Computed values

1. Y-O bond breaking by HF(aq) plus H<sub>3</sub>O⁺(aq) in Y<sub>2</sub>O<sub>3</sub> modeled as an Y(OH)<sub>2</sub>(H<sub>2</sub>O)-OY(OH)<sub>2</sub>(H<sub>2</sub>O) cluster, 3 additional explicit water molecules, 1 M preassociated etchant, incoming ligand binds to the metal first: r2SCAN-D4/SMD//B3LYP-D4 (remark: this method missed its lab check; the change with temperature is unreliable; rough, as its top isn't a saddle; the metal has fewer neighbors than in many solids, so may react far more easily than its film; the metal may hold too few waters; ωB97M-V's barriers on metals are below measured ones; forms with a further bridge, which can be much lower, were left out) log10 of the reaction rate per bond in 1/s from the Eyring equation at 80 °C with the preassociated etchant complex at 1 M 7.9
2. Si(100)-p(2×2) (clean, buckled dimers), surface Si atom (bonded to H and 3 Si; 0.3 Å below the adsorbate-free surface's top heavy atom) beside reacted H2Se (split into HSe (on Si) and H (on Si)), surface coverage 0.85 nm⁻²: PBEsol ΔSCF on r2SCAN+rVV10 geometries (remark: its lab check passed, but had no case like this; other products may be lower) Si 2p3/2 XPS binding energy referred to the vacuum level of the surface before adsorption and calibrated to a single measured peak 104.63 eV, ΔE<sub>B</sub>(Si 2p3/2) relative to the substrate line 0.29 eV
3. OH-terminated α-cristobalite SiO<sub>2</sub>(101) bearing 4.9 single Si–OH groups per square nanometer, C atom (in C4H10AlO4; bonded to 3 H and C; one of 2 alike) of the adsorbed product of the step O-AlMe(OiPr)* + O3 → O-Al(OiPr)(OOOMe)* (earlier: AlMe2(OiPr) monomer binds at O-H and loses Me as CH4), surface coverage 0.61 nm⁻²: HSE06 ΔSCF on r2SCAN+rVV10 geometries (remark: not checked against measurements; the product may have lower forms) C 1s BE shift from gas-phase Al(CH3)2(OiPr) (reference atom: C bonded to 3 H and C) -0.25 eV
4. the reaction cyclo[CH2CH2CH2CH2CH2CH2CHCH]* → cyclo[CH2CH2CH2CHCH2CH2CHCH]* + H* on IrAl(110): non-spin-polarized r2SCAN+rVV10//rev-vdW-DF2 (remark: the same calculation in rev-vdW-DF2 missed its lab check; these minima needn't be the lowest) forward activation energy from the local minimum immediately preceding the transition state 0.764 eV, activation energy for the back reaction from the local minimum just after the saddle point 0.328 eV
5. the reaction CH3N(CH3)CH2CN(CH3)CH3* → CH3N(CH3)CH2C* + N(CH3)2* on Al/Ni-terminated NiAl(110): harmonic transition-state theory on rev-vdW-DF2 (remark: this method missed its lab check on barriers) 200 °C forward rate constant, log10(k/s⁻¹) 7.7, 300 °C forward rate constant, log10(k/s⁻¹) 8.7, 400 °C forward rate constant, log10(k/s⁻¹) 9.5, log10 of the reverse rate constant in s⁻¹ at 300 °C, per site at unit coverages 5.4
6. amorphous In-Zn oxide (In:Zn = 1:1), O atom (bonded to 4 In at 2.08 to 2.29 Å), defect-free, quenched sample 3: LAK on r2SCAN geometries (remark: such values missed their lab check; a learned potential made the glass) NQCC C_Q for ¹⁷O 1.61 MHz
7. TaSi2 in P6222, neutral Ta vacancy, removed Ta referred to the pure element: r2SCAN+rVV10 on rescaled r2SCAN geometries (remark: not checked against measurements) formation energy 3.46 eV
8. gas-phase ion-pair formation e⁻ + GaMe2(nBu) → GaMe(nBu)⁺ + CH3⁻ + e⁻: r2SCAN-D4//ωB97X-D3(BJ) (remark: not checked against measurements) 0 K thermochemical limit for the reaction 8.72 eV
9. PtF<sub>5</sub> adsorbed at the (011) face of PtSi with Si termination (axis convention b < a < c): detailed balance with unit sticking on rev-vdW-DF2 (remark: this method missed its lab check on binding energies; some starts fell apart, so it may be short-lived) log₁₀ of the desorption rate coefficient in s⁻¹ at 200 °C -50.2, log₁₀ of the desorption rate coefficient in s⁻¹ at 300 °C -38.5, log₁₀ of the desorption rate coefficient in s⁻¹ at 400 °C -30.3
10. the second transition state in the aqueous cleavage of the P-F bond of [PH(O)2-F]⁻ by acid hydrolysis with H3O⁺, 3 further explicit waters, etchant at 1 mol/L, associative path; at this point: H transfer: ωB97M-V/SMD//B3LYP-D4 Wiberg bond index of the P–F bond to the leaving group 0.42, IAO charge on the central P atom 1.98 e, intrinsic atomic orbital (IAO) charge of the departing fluorine -0.67 e
11. GaInO<sub>4</sub>Zn in R3m, rhombohedral, point defect H<sub>O</sub>, ordered model, O site with 1 Ga and 3 Zn neighbors, q = +1, without phonon-carrier scattering, isotropic average: HSE06 (partly with r2SCAN force constants) + T-matrix and Boltzmann transport (remark: the same calculation in r2SCAN missed its lab check on dopants that give free carriers; the defect's scattering is probably a little low; the real, disordered material conducts heat much less well) κ<sub>lat</sub>(300 K) at a defect concentration of 1×10¹⁷ cm⁻³ 25.4 W/mK, phonon heat conductivity for 1 × 10¹⁸ defects per cubic centimetre at room temperature 25.3 W/mK, κ<sub>L</sub> at room temperature with 1 × 10¹⁹ defects/cm³ 24.6 W/mK, κ<sub>ph</sub> (T = 300 K, N<sub>def</sub> = 1 × 10²⁰ cm⁻³) 20.8 W/mK, κ<sub>L</sub> at room temperature with 1 × 10²¹ defects/cm³ 13.6 W/mK
12. O at an interstitial site in amorphous In-Zn oxide (In:Zn = 5:1 at. ratio), at a site where it rests at charge 0 as a peroxide ion, with O bonded to In at 2.19 Å, In at 2.20 Å, In at 2.64 Å, and O bonded to In at 2.13 Å, In at 2.29 Å, Fermi level at the conduction band minimum, against ½O2: DD-PBE0 (remark: a learned potential made the glass; not checked against measurements, and a related check on crystals missed; one site in one model; includes a lasting rearrangement of the glass) formation energy in charge state 0 0.71 eV